Simulation summary

At the r²SCAN level, Pt$_{3}$Mn$_{2}$Ta (space group P4/mmm) shows a resistivity times mean free path along worst axis of 42.4 ×10⁻¹⁶ Ω m². At the r²SCAN level, GaCoLa (space group C2/m) shows a resistivity times mean free path along worst axis of 37.7 ×10⁻¹⁶ Ω m². At the r²SCAN level, Au$_{2}$Pd$_{5}$Ta (space group I4/mmm) shows a resistivity times mean free path along worst axis of 22.4 ×10⁻¹⁶ Ω m². At the r²SCAN level, ordered Sr$_{0.25}$Ca$_{0.75}$Zn$_{2}$ (space group P3m1) shows a resistivity times mean free path along worst axis of 20.1 ×10⁻¹⁶ Ω m². At the r²SCAN level, Au$_{2}$AgCa$_{8}$ (space group Cm) shows a resistivity times mean free path along worst axis of 29.5 ×10⁻¹⁶ Ω m². According to r²SCAN, Au$_{3}$Sr$_{2}$ (space group R$\bar{3}$m) has a resistivity times mean free path along worst axis of 23.4 ×10⁻¹⁶ Ω m². At the r²SCAN level, Ag5Zn4Ga2 (space group C2/m) shows a resistivity times mean free path along worst axis of 13.0 ×10⁻¹⁶ Ω m². At the r²SCAN level, MnHgIO$_{6}$ (space group C2) shows a resistivity times mean free path along worst axis of 297 ×10⁻¹⁶ Ω m².